First-principles data

Zr4IrZn3 in Pmmm; LDA; density of states within about 0.2 eV of the Fermi energy 0.634 states/eV per atom